compacted SiO$_{2}$ glass, reaction Si-O + H2 → Si-H + H-O of one molecule with one Si-O bond, on average for 3 bonds taken as representative / rev-vdW-DF2 on r2SCAN+rVV10 geometries (remark: barely checked against measurements; the glass is a bond-switching model; probably about 0.2 eV too low, to judge by coupled cluster on molecules; at some sites a higher saddle may lie on the way) / reaction barrier measured from the free molecule and the empty glass: 2.67 eV / reaction barrier measured from the molecule's most stable state beside the bond: 2.49 eV